Simulation summary

At the r2SCAN level, In3Ir4Sb3Te6 in R3 shows a shear modulus of 53 GPa and a Young's modulus of 132 GPa.
According to r2SCAN, ScTi2B2N2 in R-3m (spin-orbit: if heavy) has a phonon-limited resistivity at 300 K along the best direction in r2SCAN, with any correction for spin-orbit coupling of 11.01 μΩ cm, a ratio of the highest to the lowest resistivity by direction in r2SCAN, with any correction for spin-orbit coupling of 1.78, a phonon-limited resistivity at 77 K by Ziman's formula of 0.44 μΩ cm, a rise of the phonon-limited resistivity with temperature at 300 K in r2SCAN, with any correction for spin-orbit coupling of 0.510 % per K, a Drude lifetime of the electrons at 300 K in r2SCAN, with any correction for spin-orbit coupling of 18.2 fs and a plasma energy in r2SCAN, with any correction for spin-orbit coupling of 4.57 eV.
According to r2SCAN+rVV10, the (0 1 0) facet of KBiO2 in C2/c has an ionization energy of 4.0 eV.
At the r2SCAN level, WAl2C2 in P-6m2 shows a shear modulus of 114 GPa and a Young's modulus of 288 GPa.
At the r2SCAN level, CsZn2Bi2 in I4/mmm shows a volume of 32 Å³ per atom.
At the r2SCAN+rVV10 level, SrHf3S6 in C2/m shows a formation energy of -1.9 eV per atom.
At the PBEsol level, the (3 1 -1) facet of Zr2Tc2C3 in C2/m shows a surface energy of 1.9 J/m².
At the r2SCAN level, Cd4Se3S in Pmn21 shows a volume of 28 Å³ per atom.
According to a photodiode's simulation (drift-diffusion, with HSE06's gap and AMSET on r2SCAN's bands), TiSi39C40 in Cm (wavelength: 355, thickness: 2000, diameter: 80, bias: 5, gap: HSE06, bands: semilocal) has a photodiode bandwidth of 10.51 GHz, a quantum efficiency at 355 nm of 65 %, a bandwidth-efficiency product of 6.79 GHz and a saturation current density of 1387.2 A/cm².
At the r2SCAN level, Ti3ZnN in Pm-3m shows a root-mean-square Fermi velocity of 2.90 10⁵ m/s, a plasma frequency along a of 3.12 eV, a plasma frequency along b of 3.12 eV and a plasma frequency along c of 3.12 eV.
At the HSE06 level, MgZn2S3 in Imm2 shows a calculated band gap of 3.7 eV.
According to r2SCAN+rVV10, CaCo2GeO6 in R-3 has a calculated band gap of 2.4 eV.
According to r2SCAN+U with independent particles and r2SCAN+U's gap, Fe3O4 in P41 has a spread of the onset of absorption between polarisations of 0.04 eV, an electronic permittivity by independent particles of 6.21, an absorption coefficient at 589 nm of 0.09 per μm and a limiting solar efficiency of a film 30 nm thick of 7.4 %.
At the r2SCAN+rVV10 level, GaNbO4 in C2/m shows a magnetic moment of 0.0 μB per atom.
According to Boltzmann equation in PET-MAD, on a structure that the potential relaxed and DFT didn't, with Si's mass set to 72.6, CaSi2B2O8 in P-3 (temperature: 300, mass of: Si, mass: 72.6) has a share of the lattice thermal conductivity that is tunnelling between modes at 300 K by the Boltzmann equation in a learned potential, with one element's mass changed of 1.94 %, a share of the heat-carrying phonons' scattering that is by four-phonon collisions at 300 K by the Boltzmann equation in a learned potential, with one element's mass changed of 4.6 %, a free path beyond which half of the heat is carried at 300 K by the Boltzmann equation in a learned potential, with one element's mass changed of 34.0 nm, a lattice thermal conductivity along a at 300 K by the Boltzmann equation in a learned potential, with one element's mass changed of 15.68 W/(m K), a lattice thermal conductivity along b at 300 K by the Boltzmann equation in a learned potential, with one element's mass changed of 15.68 W/(m K) and a lattice thermal conductivity along c at 300 K by the Boltzmann equation in a learned potential, with one element's mass changed of 7.63 W/(m K).
According to r2SCAN+U, K2NiO2 in I4/mmm (temperature: 300) (remark: without scattering by spins) has a lattice thermal conductivity in its best direction at 300 K by the Boltzmann equation in r2SCAN+U of 4.59 W/(m K), a mean lattice thermal conductivity with one isotope of each element at 300 K by the Boltzmann equation in r2SCAN+U of 3.68 W/(m K), a lattice thermal conductivity along a at 300 K by the Boltzmann equation in r2SCAN+U of 3.17 W/(m K), a lattice thermal conductivity along b at 300 K by the Boltzmann equation in r2SCAN+U of 3.17 W/(m K) and a lattice thermal conductivity along c at 300 K by the Boltzmann equation in r2SCAN+U of 4.59 W/(m K).
At the Boltzmann equation in r2SCAN level, RuC in F-43m (temperature: 300) shows a mean lattice thermal conductivity in r2SCAN at 300 K of 134.0 W/(m K), a lattice thermal conductivity in its worst direction at 300 K by the Boltzmann equation in r2SCAN of 133.99 W/(m K), a ratio of the best direction's lattice thermal conductivity to the worst's at 300 K by the Boltzmann equation in r2SCAN of 1.00, a mean width of the phonons, as a share of their frequency, at 300 K by the Boltzmann equation in r2SCAN of 0.26 % and a share of the lattice thermal conductivity that is tunnelling between modes at 300 K by the Boltzmann equation in r2SCAN of 0.09 %.
At the r2SCAN level, the (0001) surface of PaNi3 in P63/mmc (no spin) shows a surface energy of 1.5 J/m².
At the r2SCAN level, the (1 1 5) facet of Mo2B in Fddd shows a surface energy of 3.2 J/m².
According to Eliashberg theory (on r2SCAN's linear response, with PBEsol's spin-orbit correction), Ti2NbTe6 in P-31m (spin-orbit: if heavy) has a superconducting temperature by isotropic Eliashberg theory of 2.3 K, a superconducting temperature by anisotropic Eliashberg theory in r2SCAN, with any correction for spin-orbit coupling of 2.7 K, an electron-phonon coupling λ of 0.68, a logarithmic mean energy of the phonons that couple in r2SCAN, with any correction for spin-orbit coupling of 9.2 meV, a Sommerfeld coefficient γ in r2SCAN, with any correction for spin-orbit coupling of 20.65 mJ/(mol K²) and a London penetration depth without defects in r2SCAN, with any correction for spin-orbit coupling of 87 nm.
At the HSE06 level, HgZnSiO4 in I-4 shows a calculated band gap of 2.8 eV.
According to PBEsol, ScHf3Be4Ge4 in P-3m1 has a magnetic moment of 0.0 μB per atom.
According to r2SCAN, ZnSnF6 in Fm-3m has a formation energy of -2.7 eV per atom.
At the r2SCAN level, B2P2O7F2 in P-1 shows a magnetic moment of 0.0 μB per atom.
According to a thermal average over PBEsol's bands (fitted to HSE06's, with spin-orbit coupling), WMoSe2S2 in P-6m2 (carriers: holes) has a holes' conductivity mass on HSE06's bands of 0.594 mₑ.
At the r2SCAN level, TiFe5Si4 in R-3m shows a volume of 11 Å³ per atom.
According to r2SCAN+rVV10, the (1 1 0) facet of Ac5InTe4 in I4/m has a surface energy of 0.7 J/m².
At the strained cells' stresses (r2SCAN+U) level, Cu2Pd2O3 in I41/amd (temperature: 900, bands: hse06, carriers: electrons, doping: 19) shows a longitudinal modulus, as AMSET was given it of 176 GPa.
At the phonons alone in r2SCAN, at 300 K level, Mg2HfIr2Ag in P-3m1 shows a mean free path of electrons at 300 K in r2SCAN of 10.3 nm.
According to r2SCAN, Ba8AgP5 in P2221 has a shear modulus of 18 GPa and a Young's modulus of 44 GPa.
According to HSE06, Li6Zn2In4Ga8Se12S5 in P-3m1 has a calculated band gap of 1.5 eV.
At the r2SCAN level, the (100) surface of ThCoSb in F-43m (no spin) (remark: may be polar) shows a surface energy of 1.2 J/m².